Calculated properties

* Ti impurity at the Σ9 (221)[1-10] symmetric tilt grain boundary in body-centered cubic W, solute coverage of one atom per 0.90 nm²: RPBE (remark: the same calculation in r2SCAN missed its lab check) minimum segregation energy over all sites, relative to a substitutional site in bulk W (negative if bound) -0.15 eV